First-principles data

InGa2AlSb4 [P1] (P1 order with 60% unlike pairs) was studied in DFT-PBE, where its enthalpy of formation equals -0.14 eV/atom.
chalcopyrite AgInSe2 [I-42d] was studied in DFT-PBE, where its enthalpy of formation equals -0.43 eV/atom. Measurements on it find a formation enthalpy of -241.8 kJ/mol, or -0.6265 eV/atom.